Computed values

- Mo₂As₂O in R-3m, +3% [0001] uniaxial strain: LAK N(E) within ~0.2 eV of E_F 0.804 states/eV per atom, elastic strain energy 8.040 meV/atom, uniaxial normal stress (compression negative) 4.014 GPa
- In₂Cu₃Ag₃ in Pm: r²SCAN N(E) within ~0.2 eV of E_F 0.278 states/eV per atom
- TiZrN₂ in P-6m2, (0001)-plane biaxial strain: +0.75%: GGA-PBE N(E) within ~0.2 eV of E_F 0.266 states/eV per atom
- IrNi3Si4 in Pm, +2% biaxial strain in the (100) plane: GGA-PBE N(E) within ~0.2 eV of E_F 0.287 states/eV per atom, mean in-plane normal stress in the tension-positive convention 4.880 GPa